formula  method  remark  energy of the defect at the boundary minus that of the same defect in bulk NiAl [eV]
interstitial B transport along the Σ5 (310)[001] symmetric tilt grain boundary of CsCl-prototype NiAl  PBEsol  not checked against measurements  -3.53